{"formula": "hexagonal CsSnSb", "sg": "P6₃mc", "case": "temperature: 600, bands: hse06, carriers: electrons, doping: 19", "xc": "strained cells' stresses (r2SCAN+rVV10)", "longitudinal modulus CL as entered in AMSET [GPa]": 44}
{"formula": "trigonal GaAlSb₂", "sg": "P3m1", "xc": "HSE06", "computed minimum direct energy gap [eV]": 1.08}
{"formula": "Hf3ZrC2", "sg": "R-3m", "xc": "r2SCAN, from the Fermi surface", "direction-averaged plasma frequency [eV]": 3.51}
{"formula": "KSc2InS4", "sg": "P2/m", "xc": "TASK", "excess of the minimum direct energy gap over Eg (DFT, TASK functional) [eV]": 0.11}
{"formula": "V3Co3O", "sg": "Fd-3m", "xc": "r²SCAN", "enthalpy of formation [eV atom⁻¹]": -0.62}
{"formula": "NaBa2Ag(BO3)2", "sg": "P21/c", "xc": "r²SCAN", "bulk elastic modulus [GPa]": 55}
{"formula": "triclinic CsMoOBr₃F₂", "sg": "P1̄", "case": "(41̄0)-oriented surface", "xc": "r2SCAN+rVV10", "remark": "perhaps lowered by a distortion", "specific surface energy [J m-2]": 0.14}
{"formula": "In2NbS2", "sg": "P-6m2", "xc": "r2SCAN+rVV10", "total magnetic moment per atom [Bohr magnetons per atom]": 0.00}